First-principles data

| crystal | symmetry | method | result |
|---|---|---|---|
| orthorhombic ordered K0.5Na0.5AgI2 | No. 23 | r2SCAN+rVV10 | electron effective mass for density of states calculations 0.59 m_0; effective DOS Nc (T = 300 K) 1.1e+19 cm⁻³; energy separation between the two lowest conduction bands 1.48 eV; valence-band hole effective mass 0.56 m_0; valence band DOS mass 0.59 m_0; effective valence band density of states (300 K) 1.1e+19 cm⁻³ |
| rhombohedral CaPtF6 | No. 148 | r2SCAN | electron effective mass for density of states calculations 14 m_0; effective DOS Nc (T = 300 K) 1.3e+21 cm⁻³; energy separation between the two lowest conduction bands 0.00 eV; valence-band hole effective mass 9.8 m_0; valence band DOS mass 27 m_0; effective valence band density of states (300 K) 3.5e+21 cm⁻³ |
| trigonal AlGeTe3 | No. 162 | r2SCAN+rVV10 | electron effective mass for density of states calculations 0.74 m_0; effective DOS Nc (T = 300 K) 1.6e+19 cm⁻³; energy separation between the two lowest conduction bands 0.05 eV; valence-band hole effective mass 0.52 m_0; valence band DOS mass 4.6 m_0; effective valence band density of states (300 K) 2.5e+20 cm⁻³ |
| monoclinic Rb2Bi2(SeO3)3F2 | No. 8 | r2SCAN | electron effective mass for density of states calculations 0.62 m_0; effective DOS Nc (T = 300 K) 1.2e+19 cm⁻³; energy separation between the two lowest conduction bands 0.37 eV; valence-band hole effective mass 3.4 m_0; valence band DOS mass 4.4 m_0; effective valence band density of states (300 K) 2.3e+20 cm⁻³ |
| trigonal Cs2YScSe4 | No. 164 | r2SCAN+rVV10 | electron effective mass for density of states calculations 1.6 m_0; effective DOS Nc (T = 300 K) 5e+19 cm⁻³; energy separation between the two lowest conduction bands 0.25 eV; valence-band hole effective mass 0.87 m_0; valence band DOS mass 2.6 m_0; effective valence band density of states (300 K) 1e+20 cm⁻³ |
| K2HgTiO4 | C2 | r2SCAN | electron effective mass for density of states calculations 1.1 m_0; effective DOS Nc (T = 300 K) 2.7e+19 cm⁻³; energy separation between the two lowest conduction bands 1.74 eV; valence-band hole effective mass 2.0 m_0; valence band DOS mass 3.7 m_0; effective valence band density of states (300 K) 1.8e+20 cm⁻³ |
| RbLiGa2Cl8 | R-3 | r2SCAN+rVV10 | electron effective mass for density of states calculations 0.62 m_0; effective DOS Nc (T = 300 K) 1.2e+19 cm⁻³; energy separation between the two lowest conduction bands 0.48 eV; valence-band hole effective mass 10 m_0; valence band DOS mass 21 m_0; effective valence band density of states (300 K) 2.4e+21 cm⁻³ |
| triclinic C13H8BrClFNO | No. 2 | r2SCAN+rVV10 | electron effective mass for density of states calculations 6.2 m_0; effective DOS Nc (T = 300 K) 3.9e+20 cm⁻³; energy separation between the two lowest conduction bands 0.19 eV; valence-band hole effective mass 5.9 m_0; valence band DOS mass 7.0 m_0; effective valence band density of states (300 K) 4.6e+20 cm⁻³ |
| MgCd3Te4 | I-42m | r2SCAN+rVV10 | electron effective mass for density of states calculations 0.13 m_0; effective DOS Nc (T = 300 K) 1.2e+18 cm⁻³; energy separation between the two lowest conduction bands 1.21 eV; valence-band hole effective mass 0.67 m_0; valence band DOS mass 1.9 m_0; effective valence band density of states (300 K) 6.5e+19 cm⁻³ |
| cubic Ho3Au3Sb4 | No. 220 | r2SCAN | electron effective mass for density of states calculations 0.47 m_0; effective DOS Nc (T = 300 K) 8e+18 cm⁻³; energy separation between the two lowest conduction bands 0.00 eV; valence-band hole effective mass 1.0 m_0; valence band DOS mass 4.6 m_0; effective valence band density of states (300 K) 2.5e+20 cm⁻³ |
| Rb2LiAlSb2 | Ibam | r2SCAN+rVV10 | electron effective mass for density of states calculations 1.5 m_0; effective DOS Nc (T = 300 K) 4.7e+19 cm⁻³; energy separation between the two lowest conduction bands 0.05 eV; valence-band hole effective mass 1.3 m_0; valence band DOS mass 3.4 m_0; effective valence band density of states (300 K) 1.6e+20 cm⁻³ |
| TlRh(CO3)2 | R-3 | r2SCAN | electron effective mass for density of states calculations 17 m_0; effective DOS Nc (T = 300 K) 1.7e+21 cm⁻³; energy separation between the two lowest conduction bands 0.16 eV; valence-band hole effective mass 1.7 m_0; valence band DOS mass 3.6 m_0; effective valence band density of states (300 K) 1.7e+20 cm⁻³ |
| rhombohedral RbLi2PuCl6 | No. 148 | r2SCAN+rVV10 | electron effective mass for density of states calculations 17 m_0; effective DOS Nc (T = 300 K) 1.8e+21 cm⁻³; energy of the next same-spin conduction band above the lowest conduction band 0.03 eV; spin splitting between the conduction band edges 1.63 eV; valence band DOS mass 23 m_0; effective valence band density of states (300 K) 2.7e+21 cm⁻³ |
| orthorhombic CsCdAuTe2 | No. 67 | r2SCAN+rVV10 | electron effective mass for density of states calculations 1.5 m_0; effective DOS Nc (T = 300 K) 4.6e+19 cm⁻³; energy separation between the two lowest conduction bands 0.09 eV; valence-band hole effective mass 0.72 m_0; valence band DOS mass 0.88 m_0; effective valence band density of states (300 K) 2.1e+19 cm⁻³ |
| tetragonal LuCu2O4 | No. 88 | r2SCAN | electron effective mass for density of states calculations 1.6 m_0; effective DOS Nc (T = 300 K) 5.1e+19 cm⁻³; energy of the next same-spin conduction band above the lowest conduction band 0.49 eV; valence-band hole effective mass 4.8 m_0; valence band DOS mass 7.8 m_0; effective valence band density of states (300 K) 5.5e+20 cm⁻³ |
| orthorhombic ordered ZnSn0.5Si0.5N2 | No. 31 | r2SCAN | electron effective mass for density of states calculations 0.23 m_0; effective DOS Nc (T = 300 K) 2.7e+18 cm⁻³; energy separation between the two lowest conduction bands 1.83 eV; valence-band hole effective mass 1.2 m_0; valence band DOS mass 2.5 m_0; effective valence band density of states (300 K) 1e+20 cm⁻³ |
| rhombohedral LiPaNS | No. 166 | r2SCAN | electron effective mass for density of states calculations 7.9 m_0; effective DOS Nc (T = 300 K) 5.6e+20 cm⁻³; energy of the next same-spin conduction band above the lowest conduction band 0.13 eV; valence-band hole effective mass 9.2 m_0; valence band DOS mass 17 m_0; effective valence band density of states (300 K) 1.8e+21 cm⁻³ |
| monoclinic Na2UPu2S6 | No. 12 | r2SCAN+rVV10 | electron effective mass for density of states calculations 8.2 m_0; effective DOS Nc (T = 300 K) 5.9e+20 cm⁻³; energy of the next same-spin conduction band above the lowest conduction band 0.00 eV; spin splitting between the conduction band edges 0.92 eV; valence-band hole effective mass 1.8 m_0; valence band DOS mass 2.8 m_0 |
| tetragonal MgAl2Te4 | No. 111 | r2SCAN+rVV10 | electron effective mass for density of states calculations 0.64 m_0; effective DOS Nc (T = 300 K) 1.3e+19 cm⁻³; energy separation between the two lowest conduction bands 0.00 eV; valence-band hole effective mass 0.90 m_0; valence band DOS mass 5.1 m_0; effective valence band density of states (300 K) 2.9e+20 cm⁻³ |
| monoclinic K2Sr2NpO6 | No. 12 | r2SCAN | electron effective mass for density of states calculations 10 m_0; effective DOS Nc (T = 300 K) 8.4e+20 cm⁻³; energy of the next same-spin conduction band above the lowest conduction band 0.00 eV; spin splitting between the conduction band edges 0.09 eV; valence band DOS mass 31 m_0; effective valence band density of states (300 K) 4.3e+21 cm⁻³ |
| trigonal KLiTcCl6 | No. 163 | r2SCAN+rVV10 | electron effective mass for density of states calculations 12 m_0; effective DOS Nc (T = 300 K) 1.1e+21 cm⁻³; energy of the next same-spin conduction band above the lowest conduction band 0.00 eV; valence-band hole effective mass 12 m_0; valence band DOS mass 9.6 m_0; effective valence band density of states (300 K) 7.4e+20 cm⁻³ |
| 2Ha-TaSe2 | - | r2SCAN+rVV10 | electron effective mass for density of states calculations 1.8 m_0; effective DOS Nc (T = 300 K) 5.9e+19 cm⁻³; energy of the next same-spin conduction band above the lowest conduction band 0.00 eV; valence-band hole effective mass 1.5 m_0; valence band DOS mass 4.3 m_0; effective valence band density of states (300 K) 2.2e+20 cm⁻³ |
| cubic Rb2AgGaF6 | No. 225 | r2SCAN | electron effective mass for density of states calculations 0.48 m_0; effective DOS Nc (T = 300 K) 8.3e+18 cm⁻³; energy separation between the two lowest conduction bands 4.26 eV; valence-band hole effective mass 2.9 m_0; valence band DOS mass 13 m_0; effective valence band density of states (300 K) 1.2e+21 cm⁻³ |
| trigonal TlPbNpCl6 | No. 163 | r2SCAN+rVV10 | electron effective mass for density of states calculations 13 m_0; effective DOS Nc (T = 300 K) 1.2e+21 cm⁻³; energy of the next same-spin conduction band above the lowest conduction band 0.00 eV; spin splitting between the conduction band edges 0.63 eV; valence band DOS mass 18 m_0; effective valence band density of states (300 K) 1.9e+21 cm⁻³ |